Computed values

β-silicon nitride (P63/m), vacancy-mediated O diffusion on the N sublattice, path: the lowest for long-range travel along one line, charge +2; r2SCAN (remark: a rival form or path lies close; the pair may not be bound; not checked against measurements); migration barrier at a hydrostatic volumetric strain of +1.5% 4.751 eV; E_m at -2% biaxial (001) in-plane strain 4.639 eV; E_m at +2% biaxial (001) in-plane strain 4.977 eV; E_m under [100] uniaxial stress at +1% strain (most favourable orientation) 4.878 eV
monoclinic ZrO2 (P21/c), C migration by the interstitial mechanism, path: the lowest for long-range travel within one plane, charge -2; r2SCAN (remark: a rival form or path lies close; it may have changed its form; not checked against measurements); migration barrier at a hydrostatic volumetric strain of +1.5% 1.888 eV; diffusion barrier under uniaxial [100] loading, strain +1% 1.888 eV
gallium nitride, diffusion of interstitial P, path: the lowest for long-range travel within one plane, charge +3; r2SCAN (remark: a rival form or path lies close; it may have changed its form; not checked against measurements); migration barrier at a hydrostatic volumetric strain of +1.5% 1.031 eV; E_m at -2% biaxial (001) in-plane strain 1.626 eV; E_m under [100] uniaxial stress at -1% strain (most favourable orientation) 1.117 eV; E_m under [100] uniaxial stress at +1% strain (most favourable orientation) 0.947 eV